We ran PBE0-D3(BJ)//ωB97X-D3(BJ) on InF2(NH2) → InF(NH2) + F (gas phase) (remark: not checked against measurements) and found that its bond cleavage energy at 0 K is 4.45 eV.
We ran r2SCAN-D4//ωB97X-D3(BJ) on NbOBr2 → NbBr2 + O (gas phase) (remark: not checked against measurements) and found that its bond cleavage energy at 0 K is 7.47 eV.